DFT results

Crystal, Space group, Functional, Result
Tl₃Pb₂NpS₆, C2/m, DFT-HSE06, calculated least direct gap 1.39 eV
Gd₃YAu₄, Pmm2, DFT-r2SCAN, states at Fermi level with spin-orbit coupling 0.64 per eV per atom
Sr₃PtAg, P2₁/c, DFT-r2SCAN, "electrons per atom (filled shells, Pt 5d) 9.6; band centre from the Fermi level (filled shells, Pt 5d) -2.78 eV; electrons per atom (filled shells, Ag 4d) 9.9; band centre from the Fermi level (filled shells, Ag 4d) -5.09 eV"
Cs2KNbBr6, C2/m, r²SCAN+rVV10, energy above hull 46 meV/atom; cohesive energy 3.46 eV/atom; density 3.99 g/cm³
CaCo2Ge2, P4/nmm, DFT-r2SCAN, net moment 0.00 μB/atom
Ba₂Pt₆ZnSn, C2/m, DFT-r2SCAN, states at the Fermi level per eV per atom of its element (Ba 5d) 0.12; states at the Fermi level per eV per atom of its element (Pt 5d) 0.24; states at the Fermi level per eV per atom of its element (Zn 3d) 0.011; states at the Fermi level per eV per atom of its element (Sn 5s) 0.023; states at the Fermi level per eV per atom of its element (Sn 5p) 0.22
Y₄TeS₂, R3̄m, r²SCAN+rVV10, "electrons per atom (filled shells, Y 4d) 2.1; band centre from the Fermi level (filled shells, Y 4d) -2.82 eV; electrons per atom (filled shells, Te 5s) 1.6; band centre from the Fermi level (filled shells, Te 5s) -12.63 eV; electrons per atom (filled shells, Te 5p) 4.6; band centre from the Fermi level (filled shells, Te 5p) -4.23 eV"
Cr5Mn, Cmmm, DFT-r2SCAN, elastic constant (C44) 42.4 GPa; elastic constant (C55) 100 GPa; elastic constant (C66) 99.8 GPa
Sr2YPdO6, P21/c, DFT-r2SCAN, bulk modulus 143 GPa
KZr₂Se₆, Immm, r²SCAN+rVV10, absorption of a small sphere in water (400 to 700 nm) 16 μm²/μm³; absorption of a small sphere in water (700 to 1350 nm) 2.2 μm²/μm³
YPdSi₃, I4mm, DFT-r2SCAN, resistivity times mean free path along worst axis 28.1 ×10⁻¹⁶ Ω m²
NaLiTl₂Cl₈, I4̄, r²SCAN+rVV10, volume 25.1 Å³/atom